T′-phase lanthanum copper oxide, Cd(La) center, site fraction 1/10; r2SCAN; substitution energy E_sub: 8.46 eV
tantalum diboride (space group P-3m1, trigonal), Y(Ta) center, site fraction 1/18; PBEsol; substitution energy E_sub: -0.23 eV
Au6Cu5 (space group Immm, orthorhombic), Cd(Au) center (next to 5 Au and 6 Cu), site fraction 1/18; OFR2 (remark: doubtful: it includes the strain energy of another functional's geometry); substitution energy E_sub: -0.14 eV
In3Al4P6As (space group Cm, monoclinic), Ge(Al) center (site 3 of 4), site fraction 1/12; LDA (remark: doubtful: it includes the strain energy of another functional's geometry); substitution energy E_sub: 1.80 eV
roquesite (copper indium disulfide), Li(Cu) center, site fraction 1/8; r²SCAN+D3(BJ); substitution energy E_sub: -2.01 eV
HfTiSe3Te (space group P3m1, trigonal), I(Te) center, site fraction 1/4; r²SCAN+D3(BJ); substitution energy E_sub: -0.34 eV
tetragonal copper cadmium germanium selenide, Rh(Ge) center, site fraction 1/4; optB88-vdW (remark: doubtful: it includes the strain energy of another functional's geometry); substitution energy E_sub: 1.34 eV
VMoAs4 (space group Cm, monoclinic), Sn(As) center (next to 3 As, 2 Mo and 1 V), site fraction 1/24; HSE06; substitution energy E_sub: 0.85 eV
CaNiGa6 (space group P4/mmm, tetragonal), Al(Ga) center (9-fold site), site fraction 1/24; HSE06; substitution energy E_sub: -0.15 eV
Mg2BiVO6 (space group Cmcm, orthorhombic), Cl(O) center (4-fold site), site fraction 1/24; r2SCAN; substitution energy E_sub: 3.54 eV
In7As5Sb2 (space group I-4m2, tetragonal), Sn(In) center (site 4 of 4), site fraction 1/14; r²SCAN+SOC (remark: doubtful: it includes the strain energy of another functional's geometry); substitution energy E_sub: 1.15 eV
PdAu2Cu4Sn5 (space group P3m1, trigonal), Mn(Cu) center (site 1 of 4), site fraction 1/12; PET-OMat-S (machine-learned potential); substitution energy E_sub: 0.44 eV
palladium(II) hexafluoropalladate(IV) (space group P321, trigonal), Au(Pd) center (site 1 of 2), site fraction 1/9; r2SCAN; substitution energy E_sub: 1.27 eV
Si5GeSn4 (space group I-4m2), P substituting for Si (site 3 of 3), 1 in 15; TM (remark: doubtful: it includes the strain energy of another functional's geometry); substitution energy E_sub: 0.28 eV
chalcopyrite AgAlS2 (space group I-42d), W substituting for Al, 1 in 10; HSE06; substitution energy E_sub: 4.48 eV
MnBiAsO5 (space group P-1, triclinic), Ni(Mn) center, site fraction 1/4; r²SCAN+rVV10 (remark: doubtful: it includes the strain energy of another functional's geometry); substitution energy E_sub: 1.84 eV
In5Al (space group Fmmm), Ge substituting for Al, 1 in 4; r²SCAN+SOC (remark: doubtful: it includes the strain energy of another functional's geometry); substitution energy E_sub: 0.22 eV
MgMoF5 (space group C2/c, monoclinic), Na(Mg) center, site fraction 1/4; r2SCAN (remark: not the ground state); substitution energy E_sub: 1.81 eV
orthorhombic ZnGeN2 (space group Pna21), Cu substituting for Zn, 1 in 8; HSE06 (remark: doubtful: it includes the strain energy of another functional's geometry); substitution energy E_sub: 2.16 eV
Sc4N2Te3 (space group Pnma, orthorhombic), Ca(Sc) center (9-fold site), site fraction 1/16; PET-OMat-S (machine-learned potential); substitution energy E_sub: 0.90 eV
Al2Te2BrI (space group Cm, monoclinic), As(Te) center (site 1 of 2), site fraction 1/12; PBEsol+D3(BJ) (remark: doubtful: it includes the strain energy of another functional's geometry); substitution energy E_sub: 1.45 eV
La2YNi2B2N3 (space group I4/mmm, tetragonal), C(N) center (next to 1 B), site fraction 1/15; HSE06; substitution energy E_sub: 2.12 eV
NaLiPo (space group P4/nmm), P substituting for Po, 1 in 8; r2SCAN; substitution energy E_sub: 2.22 eV
ScFe4Ga (space group F-43m), Nb substituting for Sc, 1 in 4; HSE06 (remark: doubtful: it includes the strain energy of another functional's geometry); substitution energy E_sub: 0.90 eV
Hf3Zr2Se6Te4 (space group P3m1, trigonal), vanadium on the Zr site (site 1 of 2), site fraction 1/6; PBEsol (remark: doubtful: it includes the strain energy of another functional's geometry); substitution energy E_sub: 2.13 eV
Ta7VC8 (space group P-1), Si substituting for C (site 4 of 4), 1 in 16; N12 (remark: doubtful: it includes the strain energy of another functional's geometry); substitution energy E_sub: 1.99 eV
Pt2Ag (space group P3, trigonal), Au(Pt) center (site 1 of 4), site fraction 1/24; r2SCAN; substitution energy E_sub: 0.06 eV
Ba4Au2AsP (space group P2/m, monoclinic), Si(P) center, site fraction 1/4; r2SCAN; substitution energy E_sub: 2.77 eV
GaAl2P3 (space group Pm, monoclinic), Se(P) center (site 4 of 6), site fraction 1/12; HSE06 (remark: doubtful: it includes the strain energy of another functional's geometry); substitution energy E_sub: 0.82 eV
AgTeO3 (space group P21/m), Cd substituting for Ag (6-fold site), 1 in 8; HSE06 (remark: doubtful: it includes the strain energy of another functional's geometry); substitution energy E_sub: -0.25 eV
CuSbSnS4 (space group Imma, orthorhombic), Pb(Sn) center, site fraction 1/4; r²SCAN-L (remark: doubtful: it includes the strain energy of another functional's geometry); substitution energy E_sub: 0.35 eV
ZnGePAs (space group I212121, orthorhombic), Sn(Ge) center, site fraction 1/8; PET-OMat-S (machine-learned potential); substitution energy E_sub: 0.07 eV